Calculated properties

Formula; Space group; System; Functional; Remark; Result
SrSi2-type BaSi2 (001); -; 11.7 Å film; sX-LDA; doubtful: the k-mesh, or the interpolation on it, may be too coarse; workfunction 3.23 eV
Mo2Co2IrSi4; Cm; -; BEEF-vdW; doubtful: it includes the strain energy of another functional's geometry; formation energy per atom -0.27 eV atom⁻¹